When a Sc5Al3(13-2) slab (C2/m, no. 12) is calculated with r²SCAN, the E_vac − EF is 3.5 eV. We ran r²SCAN on the (211) surface of La2Pd6H (Fm-3m) and found that its E_vac − EF is 3.4 eV. When the (001) surface of Y2FeCo2 (Immm) is calculated with r²SCAN, the E_vac − EF is 2.5 eV. We ran r²SCAN on an orthorhombic CaVO3(121) slab and found that its E_vac − EF is 4.2 eV. We ran r2SCAN+rVV10 on a Li3YIn4(211) slab (Im-3m, no. 229) and found that its E_vac − EF is 3.5 eV. We ran r²SCAN on a Hf4GaC2(0001) slab (P63/mmc, no. 194) and found that its E_vac − EF is 4.7 eV. We ran r²SCAN on a Nb2Si(312) slab (I4/mcm, no. 140) and found that its E_vac − EF is 4.1 eV. When a Mn2Co3Si(100) slab (Cmmm, no. 65) is calculated with r²SCAN, the E_vac − EF is 4.5 eV. When a SrAg2In5(101) slab (Immm, no. 71) is calculated with r²SCAN, the E_vac − EF is 3.6 eV. We ran r²SCAN on a ScPdSi(100) slab (Pnma, no. 62) and found that its E_vac − EF is 2.7 eV. We ran r²SCAN on a ScHf2Sn(111) slab (P4/mmm, no. 123) and found that its E_vac − EF is 4.0 eV. When the (211) surface of OsAl (Pm-3m) is calculated with r²SCAN, the E_vac − EF is 5.0 eV. We ran r²SCAN on an Y5HfN5(101) slab (C2/m, no. 12) and found that its E_vac − EF is 2.1 eV. We ran r²SCAN on the (11-22) surface of SrAlGe (P-6m2) and found that its E_vac − EF is 3.5 eV. We ran r²SCAN on a Tc2Co(131) slab (Cmcm, no. 63) and found that its E_vac − EF is 4.9 eV. We ran r²SCAN on an YAg4Al2(101) slab (I4/mmm, no. 139) and found that its E_vac − EF is 4.5 eV.